DFT results

Ca2PI [R-3m] / LDA / theoretical band gap 1.55 eV
VTiSi4 [#11], Cr_V center, 1/4 substitution / PBE / substitution energy 0.81 eV
GeSiO4 [#65], In_Ge center, +1.6% biaxial strain in the (001) plane ({001} in the parent tetragonal cell), 1/4 doping / PBE / lattice constant a 6.224 Å / lattice constant b 6.301 Å / lattice constant c 2.851 Å / mean distance from the doped site to its 6 nearest neighbours 2.077 Å / change in volume per atom 2.670 %
GeSi5C2 [#160], (11-20)-oriented surface, 8.2 Å slab / PBE+D3(BJ) (remark: doubtful: it includes the strain energy of another functional's geometry) / surface energy 0.96 J/m²
Pb4Te3Se [#221] / PET-MAD-S 1.6 (machine-learned potential) (remark: doubtful: the cell and its end members may not have kept one structure) / energy of mixing from PbTe and PbSe in the Fm-3m structure 25.70 meV/atom
In [#194], (10-10)-oriented surface, 5.8 Å slab / PBE+D3 / density of states within about 0.2 eV of the Fermi level 0.532 states/eV per atom
Al12MoNb2Ta [#47], Ge_Al center (site 6 of 6), 8.33% Ge-doped / r2SCAN / density of states within about 0.4 eV of the Fermi level 0.366 states/eV per atom
Al2Ti5C3 [#166], Mg_Ti center (site 1 of 3), 1/20 substitution / PET-OMat-S (machine-learned potential) / substitution energy 3.64 eV
PtIrSi2 [#11] / WC / theoretical band gap 0.00 eV
Mo2Ti2CN [#119], (100)-oriented surface, 4.2 Å slab / LDA / work function 3.85 eV
TiO [#187], (11-20)-oriented surface, 7.0 Å slab / PBEsol+U / theoretical band gap 0.00 eV
half-Heusler RuTaSb, Mn_Ru center, 1/8 substitution / TPSS (remark: doubtful: it includes the strain energy of another functional's geometry) / substitution energy 0.95 eV
TiSe [Pnma], (001) surface, 12.5 Å film / PW91 / density of states within about 0.2 eV of the Fermi level 1.206 states/eV per atom
AuIn2Sb3 [#8], Cd_In center, 1/10 substitution / PBEsol / lattice constant a 7.578 Å / lattice constant b 13.98 Å / lattice constant c 4.622 Å / mean distance from the doped site to its 4 nearest neighbours 2.800 Å / change in volume per atom -0.506 %
ε-FeSi-type NiSi, (001)-oriented surface, 6.8 Å slab / PBE / mean distance to the nearest neighbour 2.324 Å / distance between the film's outermost nuclei 5.357 Å / shortest distance between two atoms 2.292 Å
Cu2CdTiS4 [I-42m], (100) surface, 5.4 Å film / PBEsol / mean distance to the nearest neighbour 2.210 Å / distance between the film's outermost nuclei 5.469 Å / shortest distance between two atoms 2.155 Å
MoCr2S6 [#12], two-dimensional structure, 1-layer slab / PBE+D3(BJ) / theoretical band gap 0.00 eV
AlInSc2N4 [#25], neutral V_In center, cell size N_atoms = 32 / vdW-DF2 (remark: doubtful: the moment doesn't fit the electron count, so bands are partly filled on this k-mesh) / net spin moment of the cell 2.455 μB / largest spin moment on one atom 0.312 μB
ZnF2 [#180] / r2SCAN / electron effective mass 0.61 electron masses
IrMn3N [#166] / r2SCAN (remark: not the ground state) / density of states within about 0.4 eV of the Fermi level 0.681 states/eV per atom / spin polarisation near the Fermi level 7.94 % / largest spin moment on one atom 3.338 μB
Cd3STe2 [#8] / PBE / volume 32.6 Å³ per atom
hexagonal CdSe, (10-10)-oriented surface, 7.4 Å slab / LDA / mean distance to the nearest neighbour 2.534 Å / distance between the film's outermost nuclei 5.434 Å / shortest distance between two atoms 2.496 Å
Ge2SiN4 [#11], (010)-oriented surface, 4.6 Å slab / HSE06@PBE / theoretical band gap 1.59 eV
SiGe [R-3m], Mg substituting for Ge, 1 in 14 / LDA (remark: doubtful: it includes the strain energy of another functional's geometry) / substitution energy 1.86 eV